First-principles data

Compound; Case; Functional; H–I distance (bond formed in the reaction) [Å]; Mayer bond order of the H–I bond formed in the reaction
pre-reactive complex in the gas-phase reaction of TaI5 with (CH3)3CNH2 forming Ta((CH3)3CNH)I4 and HI; S = 0; ωB97X-D3(BJ); 2.96; 0.00
transition state for the gas-phase protolysis reaction SiH2INH2 + NH3 → SiH2(NH2)2 + HI; step 1 of 2 on the singlet surface; ωB97X-D3(BJ); 2.78; 0.03
the reactant complex of the gas-phase protolysis HfI4 + (CH3)2NNH2 → Hf(CH3N(CH3)NH)I3 + HI; singlet; ωB97X-D3(BJ); 3.00; 0.00